DFT results

When Pd substituting for Mg in Mg2C (Fm-3m) (1 in 32) is calculated with PBEsol+DMFT, the maximum long-time d-shell magnetic moment in the paramagnetic phase is 0.039 μB and the largest instantaneous d-shell magnetic moment is 0.498 μB. We ran PBEsol+DMFT on Nb2NiS4 (P-1, #2) and found that its maximum long-time d-shell magnetic moment in the paramagnetic phase is 0.481 μB, its largest instantaneous d-shell magnetic moment is 1.677 μB and its mass enhancement m*/m is 1.700. When a neutral S vacancy (site 3 of 4) in WMo2SnS8 (P-6m2) (48-atom cell) is calculated with PBEsol+DMFT, the maximum long-time d-shell magnetic moment in the paramagnetic phase is 0.153 μB and the largest instantaneous d-shell magnetic moment is 1.781 μB. When Cr3Se4 (P-1, #2) is calculated with PBEsol+DMFT, the maximum long-time d-shell magnetic moment in the paramagnetic phase is 3.839 μB and the largest instantaneous d-shell magnetic moment is 3.989 μB. When Nb2CuCS2 (P3m1) is calculated with PBEsol+DMFT, the maximum long-time d-shell magnetic moment in the paramagnetic phase is 0.074 μB, the largest instantaneous d-shell magnetic moment is 1.673 μB and the mass enhancement m*/m is 1.064. We ran PBEsol+DMFT on a neutral Ag vacancy (site 1 of 2) in MnAu12Ag3 (P4/mmm) (32-atom cell) (remark: doubtful: differences from other cells or methods may come from unequal k-meshes, smearings or other settings) and found that its maximum long-time d-shell magnetic moment in the paramagnetic phase is 4.128 μB and its largest instantaneous d-shell magnetic moment is 4.196 μB. We ran PBEsol+DMFT on VNi3Se4 (P-43m, #215) and found that its maximum long-time d-shell magnetic moment in the paramagnetic phase is 0.270 μB and its largest instantaneous d-shell magnetic moment is 1.833 μB. When a neutral Ga-site vacancy (V_Ga) in MnRuFeGa (R3m, #160) (32-atom supercell) is calculated with PBEsol+DMFT, the maximum long-time d-shell magnetic moment in the paramagnetic phase is 2.822 μB and the largest instantaneous d-shell magnetic moment is 3.158 μB. We ran PBEsol+DMFT on a (10-10) slab of FeIrGa (P-62m, #189) (d_slab = 4.1 Å) and found that its maximum long-time d-shell magnetic moment in the paramagnetic phase is 2.493 μB and its largest instantaneous d-shell magnetic moment is 2.757 μB. When W2VSnS8 (Imm2, #44) is calculated with PBEsol+DMFT, the maximum long-time d-shell magnetic moment in the paramagnetic phase is 0.952 μB, the largest instantaneous d-shell magnetic moment is 1.939 μB and the mass enhancement m*/m is 2.061. When In on the vanadium site (In_V) in CV2 (P-3m1, #164) (site fraction 1/18) is calculated with PBEsol+DMFT, the maximum long-time d-shell magnetic moment in the paramagnetic phase is 0.153 μB and the largest instantaneous d-shell magnetic moment is 1.787 μB. When vanadium on the Ti site (site 1 of 2) in TiSi3C4 (P3m1, #156) (x_V = 12.5%) is calculated with PBEsol+DMFT, the maximum long-time d-shell magnetic moment in the paramagnetic phase is 0.190 μB and the largest instantaneous d-shell magnetic moment is 1.680 μB. We ran PBEsol+DMFT on a (010) slab of Ba3Cu2O5 (Immm, #71) (d_slab = 4.0 Å) and found that its maximum long-time d-shell magnetic moment in the paramagnetic phase is 0.793 μB and its largest instantaneous d-shell magnetic moment is 0.924 μB. When Mn2Fe2PtNi (Amm2, #38) is calculated with PBEsol+DMFT, the maximum long-time d-shell magnetic moment in the paramagnetic phase is 2.145 μB, the largest instantaneous d-shell magnetic moment is 2.829 μB and the mass enhancement m*/m is 3.489. We ran PBEsol+DMFT on TaCo2Al (Fm-3m, #225) and found that its maximum long-time d-shell magnetic moment in the paramagnetic phase is 0.495 μB and its largest instantaneous d-shell magnetic moment is 1.457 μB. When CoNiCu3Al5 (P4mm, #99) is calculated with PBEsol+DMFT, the maximum long-time d-shell magnetic moment in the paramagnetic phase is 0.315 μB, the largest instantaneous d-shell magnetic moment is 1.322 μB and the mass enhancement m*/m is 1.363. We ran PBEsol+DMFT on Ta2MoCrN4 (P-6m2) and found that its maximum long-time d-shell magnetic moment in the paramagnetic phase is 0.729 μB and its largest instantaneous d-shell magnetic moment is 2.047 μB. When a neutral Co antisite on the Rh site (Co_Rh) in La8Rh3Co (R-3m, #166) (24-atom supercell) is calculated with PBEsol+DMFT, the maximum long-time d-shell magnetic moment in the paramagnetic phase is 0.075 μB and the largest instantaneous d-shell magnetic moment is 1.395 μB. We ran PBEsol+DMFT on a (11-20) slab of AgNiS2 (P63/mmc, #194) (d_slab = 5.0 Å) and found that its maximum long-time d-shell magnetic moment in the paramagnetic phase is 0.265 μB, its largest instantaneous d-shell magnetic moment is 1.111 μB and its mass enhancement m*/m is 1.357. We ran PBEsol+DMFT on a (110) slab of ScRh4 (I4/m, #87) (d_slab = 4.3 Å) and found that its maximum long-time d-shell magnetic moment in the paramagnetic phase is 0.174 μB, its largest instantaneous d-shell magnetic moment is 1.259 μB and its mass enhancement m*/m is 1.274. When LuCuCoAs2 (F222, #22) is calculated with PBEsol+DMFT, the maximum long-time d-shell magnetic moment in the paramagnetic phase is 0.200 μB, the largest instantaneous d-shell magnetic moment is 1.369 μB and the mass enhancement m*/m is 1.250. We ran PBEsol+DMFT on Ca2LaFe3O9 (P-3m1, #164) and found that its maximum long-time d-shell magnetic moment in the paramagnetic phase is 3.941 μB and its largest instantaneous d-shell magnetic moment is 4.073 μB. We ran PBEsol+DMFT on TiW2NbO8 (Pmm2, #25) and found that its maximum long-time d-shell magnetic moment in the paramagnetic phase is 0.214 μB and its largest instantaneous d-shell magnetic moment is 1.459 μB. When Fe substituting for W in V2W (Fd-3m) (12.5% Fe) is calculated with PBEsol+DMFT, the maximum long-time d-shell magnetic moment in the paramagnetic phase is 1.672 μB and the largest instantaneous d-shell magnetic moment is 2.333 μB. We ran PBEsol+DMFT on Mn on the vanadium site (Mn_V) in Ta2VFe3 (R-3m, #166) (site fraction 1/4) and found that its maximum long-time d-shell magnetic moment in the paramagnetic phase is 0.898 μB and its largest instantaneous d-shell magnetic moment is 2.262 μB. When Ge substituting for Ni in CuAl2-type Ta2Ni (I4/mcm) (25% Ge) is calculated with PBEsol+DMFT, the maximum long-time d-shell magnetic moment in the paramagnetic phase is 0.062 μB and the largest instantaneous d-shell magnetic moment is 1.092 μB. We ran PBEsol+DMFT on Mg3Nb2O7F (Cm, #8) (pair in the far arrangement) and found that its maximum long-time d-shell magnetic moment in the paramagnetic phase is 0.855 μB and its largest instantaneous d-shell magnetic moment is 1.501 μB. We ran PBEsol+DMFT on Hf5MoFe4 (P4/mmm, #123) and found that its maximum long-time d-shell magnetic moment in the paramagnetic phase is 0.198 μB, its largest instantaneous d-shell magnetic moment is 1.771 μB and its mass enhancement m*/m is 1.279. When Mo on the Mg site (Mo_Mg) in antifluorite dimagnesium silicide (site fraction 1/16) is calculated with PBEsol+DMFT, the maximum long-time d-shell magnetic moment in the paramagnetic phase is 1.188 μB and the largest instantaneous d-shell magnetic moment is 2.152 μB. When Ni on the Sn site (Ni_Sn) in L12 Pt3Sn (site fraction 1/8) is calculated with PBEsol+DMFT, the maximum long-time d-shell magnetic moment in the paramagnetic phase is 0.918 μB and the largest instantaneous d-shell magnetic moment is 1.043 μB. When Rh on the Si site (Rh_Si) in Heusler-type trimanganese silicide (site fraction 1/8) is calculated with PBEsol+DMFT, the maximum long-time d-shell magnetic moment in the paramagnetic phase is 2.753 μB and the largest instantaneous d-shell magnetic moment is 3.097 μB. When Pd on the Hf site (Pd_Hf) in Hf2Ge (I4/mcm, #140) (site fraction 1/16) is calculated with PBEsol+DMFT, the maximum long-time d-shell magnetic moment in the paramagnetic phase is 0.027 μB and the largest instantaneous d-shell magnetic moment is 0.816 μB.